With DFT-r2SCAN, we obtain for Zr6AlGa2N3 (C2/m, No. 12) a mean distance from Ga to its 12 nearest neighbours of 3.094 Å and a mean distance from Al to its 12 nearest neighbours of 3.097 Å.

Calculations on ZrSi2C3 (Imm2, No. 44) with DFT-PBEsol yield a volume of 12.1 Å³ per atom.

Calculations on LiK2BiBr6 (R-3, No. 148) (on the lattice of LiK2BiCl6) with DFT-r2SCAN yield a computed band gap of 3.69 eV.

Calculations on SnGe2Se6 (C2/m, No. 12) with DFT (LDA) yield a computed band gap of 0.00 eV.